Calculated properties

Task: estimate the DFT-r2SCAN result for a Zn atom (neighbours O at 1.94, 1.95, 1.95 and 2.22 Å; nearest metal In at 2.92 Å; 4.21 Å from the defect) at an O vacancy (charge +1; the missing O was bonded to 2 Ga and 2 Zn; nearest metals Ga at 1.6 Å, Zn at 1.9 Å, Zn at 2.4 Å, Ga at 2.4 Å and Zn at 3.5 Å) in amorphous InGaZnO4 (remark: not checked against measurements; a learned potential made the glass; the isotropic part lacks core polarization; this form is never the stable one in HSE06).
Answer: a_iso(⁶⁷Zn) 11.3 MHz, smallest-magnitude principal value of the ⁶⁷Zn hyperfine tensor 10.6 MHz, principal value of A(⁶⁷Zn) with the second-largest magnitude 10.7 MHz and largest-magnitude ⁶⁷Zn A-tensor principal component 12.7 MHz